HSE06-D3(BJ)//r²SCAN+rVV10 gives the reaction O-H* + MoCl5 → O-MoCl4* + HCl on aminated m-HfO2(001) with 3.8 bridging NH2/nm² and 3.8 bridging OH/nm² (in-plane cell area 1.06 nm²) (remark: r2SCAN+rVV10 missed its lab check on barriers; the adsorbed molecule has a nearly broken bond; the slab has a lower form) a barrier height measured from the adsorbed state of 0.65 eV.